Calculated properties

[r2SCAN meta-GGA] YPt2Sn (P63/mmc): phonon cutoff energy = 24 meV
[r2SCAN meta-GGA] AlV4C3 MAX phase: phonon cutoff energy = 93 meV
[PBEsol on HSE06 bands] 1T-HfS2, electron carriers (remark: The power factor isn't converged with the carriers' mesh of wavevectors): phonon cutoff energy = 40 meV
[r2SCAN meta-GGA] D022 Ni3V: phonon cutoff energy = 37 meV
[r2SCAN meta-GGA] NiCoLaAs2 (P4/nmm): phonon cutoff energy = 35 meV
[PBEsol+SOC] RhTe (P63/mmc): phonon cutoff energy = 29 meV
[r2SCAN meta-GGA] Heusler SnNi2Sc: phonon cutoff energy = 32 meV
[PBEsol on HSE06 bands+SOC] Mo2ZrO8 (C2/m), electron carriers: phonon cutoff energy = 124 meV
[r2SCAN meta-GGA] rocksalt ScSe: phonon cutoff energy = 30 meV
[r2SCAN meta-GGA] Zr5CN4 (R-3m): phonon cutoff energy = 78 meV
[r2SCAN meta-GGA] stumpflite (PtSb): phonon cutoff energy = 24 meV
[r2SCAN meta-GGA] Be13Er (Fm-3c): phonon cutoff energy = 90 meV
[r2SCAN meta-GGA] Ti5S4 (I4/m): phonon cutoff energy = 48 meV
[r2SCAN meta-GGA] TmPdIn (P-62m): phonon cutoff energy = 24 meV
[PBEsol+SOC] hcp Re (P63/mmc): phonon cutoff energy = 25 meV
[r2SCAN meta-GGA] HgSb2 (P-3m1): phonon cutoff energy = 21 meV
[r2SCAN meta-GGA] In2AuCa (Cmcm): phonon cutoff energy = 23 meV
[PBEsol+SOC] SnGaNi (F-43m): phonon cutoff energy = 28 meV
[r2SCAN meta-GGA] Pd2BaSi2 (Cmcm): phonon cutoff energy = 46 meV
[r2SCAN meta-GGA] IrCa6Sr2 (Fm-3m): phonon cutoff energy = 26 meV
[r2SCAN meta-GGA] Pd2Zr4N (Fd-3m): phonon cutoff energy = 58 meV
[PBEsol+SOC] InPt5As (P4/mmm): phonon cutoff energy = 30 meV
[r2SCAN meta-GGA] Ti2Ge3Si (C2221): phonon cutoff energy = 45 meV
[r2SCAN meta-GGA] CsCl-type AlRh: phonon cutoff energy = 50 meV
[r2SCAN meta-GGA] Heusler InHfPd2: phonon cutoff energy = 21 meV
[GGA-PBEsol] Ni5Ge3 (C2/c): phonon cutoff energy = 40 meV
[PBEsol+SOC] TaTiC2 (P4/mmm): phonon cutoff energy = 98 meV
[PBEsol on HSE06 bands] orthorhombic GeS, holes: phonon cutoff energy = 41 meV
[PBEsol+SOC] SnLa3O (Pm-3m): phonon cutoff energy = 48 meV
[r2SCAN meta-GGA] Rh2Cu3Zn3 (Pmmm): phonon cutoff energy = 33 meV
[r2SCAN meta-GGA] InZn2MgLa (I-4m2): phonon cutoff energy = 31 meV
[r2SCAN meta-GGA] CsCl-type FeTi: phonon cutoff energy = 50 meV